Computed values

one palladium atom on an unsupported GaS monolayer with one sulfur vacancy on the upper side was studied in RPBE on r²SCAN+rVV10 geometries (remark: the same calculation in r2SCAN+rVV10 missed its lab check), where its E$_b$ at the lowest-energy site, relative to the free atom (positive = bound) equals 3.60 eV, its E$_{TS}$ − E$_{free}$ atom for penetration through the sheet equals -0.64 eV, its ΔE$_{min}$ (ref. adatom on pristine sheet) equals -2.41 eV and its relative energy of the pass-through transition state (zero: adatom on pristine sheet) equals 0.55 eV.
Within r²SCAN on r²SCAN+rVV10 geometries, a C atom (bonded to 2 H and 2 C) of intact adsorbed EtCOOH on Ru(0001) (clean surface) (surface concentration Γ = 0.99 nm⁻²) is found to have a Bader effective charge of carbon in the ground state of 0.11 e.
O3 adsorbed on amorphous Al2O3 with 7.2 F per nm² (coverage 0.90 per nm², intact) was studied in r²SCAN+rVV10 (remark: the gap nearly closes, so it's sensitive to the cell and method; one small patch, and a learned potential made the glass; the surface is metastable, as it has a lower form), where its shortest bond length between an O atom of the adsorbate and an Al atom of the surface equals 2.06 Å and its largest adsorption-induced change in O-O bond length equals 0.038 Å.
Within RPBE ΔSCF on r²SCAN+rVV10 geometries, a C atom (in C6H18N3Si; bonded to 3 H and N; one of 6 alike) of reacted SiH(NMe2)3 (split into C6H18N3Si (on Co) and H (on Co)) on Co(0001) (clean surface) (surface concentration Γ = 1.19 nm⁻²) (remark: its lab check passed, but had no case like this; other products may be lower; the hole is probably overscreened in this small cell; a charge-transfer final state, so the main line may lie higher) is found to have a C 1s core-level binding energy relative to E$_F$ (calibrated against one experimental peak) of 286.26 eV.
An O atom (bonded to 2 Ga and 1 Zn at 1.83 to 1.88 Å) in amorphous InGaZnO4 (cooled at 3 K/ps) (defect-free, quenched sample 8) was studied in LAK on r²SCAN geometries (remark: such values missed their lab check; a learned potential made the glass), where its C_Q(¹⁷O) equals 5.30 MHz.
the transition state in the aqueous cleavage of the Si-O bond of Si(CH3)2-O in the ring Si(CH3)2O(SiH2O)2 (a cluster model of a low-k organosilicate) by water (3 further explicit waters, in pure water, direct path with no adduct; at this point: Si-O forms, Si-O breaks and 4 H transfers) was studied in ωB97M-V/SMD//B3LYP-D4, where its WBI(Si–O_leaving) equals 0.10, its central Si atomic charge (IAO) equals 1.69 e, its IAO atomic charge on the departing O atom equals -1.10 e and its Wiberg index for the partially formed Si-O bond equals 0.50.
an extra Al atom in amorphous Ru50Ti50 (relaxed from the largest voids, mean over sites) was studied in r2SCAN meta-GGA (remark: not checked against measurements; a learned potential made the glass; the glass settled further at some sites), where its formation energy with μ_Al = E(bulk Al) equals -1.13 eV.
Within HISS, V_O with added H near the a-Al$_2$O$_3$/a-InGaZn$_4$O$_7$ interface (1.0 Å into the a-InGaZn$_4$O$_7$ from interface 1) (remark: one site in one model; not checked against measurements) is found to have an energy released on binding a free H atom, with the defect in charge state +1 both before and after of 3.52 eV and an energy gain on capture of a free H atom (positive if bound), Fermi level at the a-InGaZn$_4$O$_7$ conduction band minimum of 2.39 eV.
Within transition-state theory on rev-vdW-DF2//r²SCAN+rVV10, the reaction SiH4(g) → SiH3* + H* (dissociative adsorption) at the two atoms of one dimer (bare Si and bare Si) on clean, fully strained Si$_{0.75}$Ge$_{0.25}$(001)-2×1, lattice-matched in plane to Si (strain −1.0%) (surface supercell of 2.36 nm²) (remark: r2SCAN+rVV10 missed its lab check on barriers; one random arrangement of the alloy) is found to have a base-10 logarithm of the per-site rate (s⁻¹, per free site) of barrier crossing from the gas at 1 Torr and 400 °C of 2.2, a base-10 logarithm of the per-site rate (s⁻¹, per free site) of barrier crossing from the gas at 1 Torr and 600 °C of 2.4, a base-10 logarithm of the per-site rate (s⁻¹, per free site) of barrier crossing from the gas at 1 Torr and 800 °C of 2.6, a base-10 logarithm of the per-site rate (s⁻¹, per free site) of barrier crossing from the gas at 1 Torr and 1000 °C of 2.7, a lg(k/s⁻¹), adsorbed state → TS, at 400 °C of 8.9 and a lg(k/s⁻¹), adsorbed state → TS, at 600 °C of 9.6.
The reaction SiH4(g) → SiH3* + H* (dissociative adsorption; SiH3 goes to the As atom and H to the Ga atom) at two top atoms that surface each other across a trough (bare Ga and bare As) on clean GaAs(110) (1.35 nm² cell) was studied in rev-vdW-DF2//r²SCAN+rVV10 (remark: r2SCAN+rVV10 missed its lab check on barriers), where its activation barrier from the adsorbed state equals 0.63 eV, its relative energy of the transition state (zero = separated reactants) equals 0.35 eV, its activation energy for the back reaction equals 0.49 eV and its energetic span δE, max(E$_j$ − E$_i$) with state j after state i equals 0.63 eV.
Li on Ga's site in wurtzite GaN in P63mc (net spin 2 μB at charge 0 and 1 μB at charge -1) was studied in DD-r²SCAN, where its ΔQ (0/-1) equals 1.81 amu^½ Å and its largest atom displacement on changing charge state, 0/-1 equals 0.17 Å.
Ag segregated to the coincidence interface between Mo(001) and TiN(001) (substituting on the most compressed Mo site, one solute atom per 0.79 nm², matched at 8:9 surface cells, rotated by 45°, TiN strained by -0.7% and -0.7%) was studied in r2SCAN meta-GGA (remark: not checked against measurements; an idealized interface, with no sites tried inside the TiN), where its segregation energy ΔE$_{seg}$ from a bulk Mo substitutional site (negative if bound) equals -0.45 eV.
Within rev-vdW-DF2//r²SCAN+rVV10, the reaction [C2H5O]* + HfCl4 → Cl* + [C2H5O]HfCl3 at a full inhibitor layer of ethanol (bound by EtOH → C2H5O* + ½ H2; 6.7 per nm²) on bare W(110) (1.48 nm² cell) (remark: not checked against measurements) is found to have a ΔE$_r$ for forming the adsorbed products from the non-interacting reactants of -0.96 eV.
the electron-attachment-induced cleavage of vapor-phase SiFCl$_2$I into neutral SiCl$_2$I and the atomic fluorine anion was studied in PBE0-D3(BJ)//ωB97X-D3(BJ) (remark: not checked against measurements), where its thermochemical reaction threshold ΔE(0 K) equals 2.95 eV.
Within HSE06 + one-dimensional multiphonon theory, Cu at the Si position in 4H-SiC (at the h site of Si, total magnetic moment 2 μ_B for q = -1 and 1 μ_B for q = -2) (remark: from an extrapolated curve; other routes probably dominate; such values missed their lab check badly, and real capture can be far faster) is found to have an electron capture cross-section σ$_n$ at 300 K via direct multiphonon emission, defect charge q = -1 before capture of 1.5e-22 cm², an electron capture cross-section σ$_n$ at 150 K via direct multiphonon emission, defect charge q = -1 before capture of 2.3e-23 cm², an electron capture cross-section σ$_n$ at 450 K via direct multiphonon emission, defect charge q = -1 before capture of 6.5e-22 cm², a direct multiphonon rate coefficient for electron capture at T = 300 K into the defect with initial charge q = -1 of 2.9e-15 cm³/s, an E$_σ$ for electron capture near 300 K, initial charge state q = -1 of 0.08 eV and a hole trapping cross-section at 300 K, direct multiphonon mechanism, trap charge -2 before capture of 2.9e-23 cm².
Within RPBE on rescaled r²SCAN geometries, a freestanding (111) thin film (t = 0.61 nm) of CoSi$_2$ in Fm$\bar{3}$m (6 atomic layers thick, terminated on each side by Si 0.77 Å above the next Co plane before relaxation, ordered top-side O adsorption at 8.2×10¹⁴ atoms/cm², [1$\bar{2}$1] transport at 300 K) (remark: not checked against measurements) is found to have a Sharvin conductance per unit width of 6.88 G₀/nm, a ballistic Landauer conductance per cross-sectional area G/A of 0.858 ×10¹⁵ S/m², a (G$_{bal}$/A)/(G$_{bal}$/A)_bulk of 1.08, a conductivity normalised by its bulk value at the same constant τ of 0.673 and a ballistic conductance relative to the clean film along the same crystal direction of 0.851.
H at the N position in wurtzite AlN in P6$_3$mc (direction-averaged, q = +2, n$_{def}$ = 1e20 cm⁻³, carrier-phonon scattering not included) was studied in HSE06 (partly with r²SCAN force constants) + T-matrix and Boltzmann transport (remark: the same calculation in r2SCAN missed its lab check on dopants that give free carriers), where its lattice thermal conductivity κ$_L$ at 300 K in the mass-only approximation for defect scattering equals 321 W/m-K.
Interstitial As in zinc-blende CdS in F-43m was studied in r²SCAN with HSE06 band edges (remark: a lower state may be missing; a charge may not be stable), where its ZPL position for electron capture by a center of charge +2 equals 1.34 eV, its relaxation energy for electron capture in charge state +2 equals 0.45 eV, its average phonon energy for electron capture in charge state +2 equals 30 meV, its lower bound to the Huang-Rhys S factor for electron capture at a centre in charge state +2 equals 15.0, its classical barrier for electron capture by multiphonon emission at a center of charge +2 equals 0.44 eV and its emission FWHM at 300 K for electron capture in charge state +2 equals 0.38 eV.
cyclo[CH$_2$CH$_2$CH$_2$CHCH$_2$CH$_2$CHCH] adsorbed on the Al-terminated (001) surface of θ-CuAl$_2$ was studied in rev-vdW-DF2 (remark: this method missed its lab check), where its formation energy referenced to gas-phase CH$_4$ and H$_2$ equals 6.27 eV.
the gas-phase reaction SbHCl2 → SbCl2 + H was studied in a collision-limit estimate on ωB97M-V//PBE0-D3(BJ) (remark: not checked against measurements), where its maximum possible log10 k∞ at 200 °C, k∞ in s⁻¹ equals -11.8, its maximum possible log10 k∞ at 300 °C, k∞ in s⁻¹ equals -6.8 and its maximum possible log10 k∞ at 400 °C, k∞ in s⁻¹ equals -3.4.
MoCl5 adsorbed on a full inhibitor layer of acetic acid (bound by AcOH → C2H3O2* + ½ H2; 5.6 per nm²) on clean TiN (100) facet (in-plane cell area 1.78 nm², pressure of the gas 10 Pa) was studied in transition-state theory on optB88-vdW//r²SCAN+rVV10 (remark: not checked against measurements; each molecule is taken to wait as the bound ion; the adsorbed precursor is ionized, so this holds only at about one per cell; with estimated vibrations), where its log10 of the fractional coverage of physisorbed or chemisorbed intact molecules in equilibrium with the gas at 400 °C, not counting reactions equals -0.9.
An H atom (neighbours Zn at 1.74 Å (which has 4 O), Zn at 1.76 Å (4 O); nearest O at 2.30 and 2.36 Å) with the most spin in its sphere at interstitial H (charge 0; as H on metal; nearest metals Zn at 1.7 Å, Zn at 1.8 Å, In at 3.0 Å, In at 3.1 Å and Zn at 3.2 Å) in amorphous ternary oxide containing indium and zinc in a mole ratio of 1 to 1 was studied in HSE06 on r²SCAN geometries (remark: a learned potential made the glass; the structure isn't a minimum in HSE06; this form is never the stable one in HSE06), where its isotropic ¹H HFCC equals 799 MHz, its ¹H hyperfine coupling tensor principal component (smallest in magnitude) equals 796 MHz, its principal value of A(¹H) with the second-largest magnitude equals 800 MHz and its largest-magnitude eigenvalue of the ¹H hyperfine matrix equals 801 MHz.
Within DFT-LDA, rutile TiO2 with 4 Hf for Ti in 8 formula units (one quasi-random cell, stress-free, space group Cm) (remark: not checked against measurements) is found to have a computed energy band gap of 2.37 eV.
O diffusion along the coincidence interface of Mo(110) with Ta-terminated WC-type TaN(0001) (commensurate 15:14 interface supercell, rotated 0.4°, TaN strained 1.4%/-0.7%) was studied in GGA-PBEsol (remark: the same calculation in r2SCAN missed its lab check; an idealized interface), where its E$_a$ along [$\bar{1}$11], with any defect formation energy included equals 1.99 eV and its E$_a$ along [1$\bar{1}$2], with any defect formation energy included equals 1.74 eV.